Calculated properties

VS in Cmcm, orthorhombic | r²SCAN+SOC | magnetocrystalline anisotropy energy per unit volume: 0.028 MJ/m³ | E_MCA: 0.0055 meV per magnetic atom
Ni11YSi in C2/m, monoclinic | r²SCAN+SOC | magnetocrystalline anisotropy energy per unit volume: 0.077 MJ/m³ | E_MCA: 0.0074 meV per magnetic atom
RhNiCr2 in Pmmn, orthorhombic | r²SCAN+SOC | magnetocrystalline anisotropy energy per unit volume: 0.41 MJ/m³ | E_MCA: 0.065 meV per magnetic atom
PtPdNiFe in I-4m2, tetragonal | r²SCAN+SOC | magnetocrystalline anisotropy energy per unit volume: 1.88 MJ/m³ | E_MCA: 0.31 meV per magnetic atom | anisotropy field: 4.4 T | dimensionless magnetic hardness (κ): 1.44 | theoretical limit of the magnetic energy product (BH)_max: 226 kJ/m³